| Crystal | System | Method | Remark | Energy of the initial state relative to the neutral site alone and HF in the gas [eV] | Energy of the transition state relative to the neutral site alone and HF in the gas [eV] | Energy of the final state relative to the neutral site alone and HF in the gas [eV] |
|---|---|---|---|---|---|---|
| O vacancy near the interface of SiO2 on both polar faces of 4H-SiC | 3.1 Å into the amorphous SiO2 from interface 1, the Si face, (0001), of 4H-SiC against SiO2, total charge 0, reaction: Si-Si + HF → Si-F + H-Si | HISS | one path at one site in one model; not checked against measurements | 0.41 | 1.14 | -1.50 |